First-principles data

Calculations on monoclinic Ba$_{6}$Bi$_{2}$K$_{3}$O$_{3}$Sb in #12 with DFT-LDA (remark: doubtful: it includes the strain energy of another functional's geometry) yield a formation energy of -1.76 eV per atom.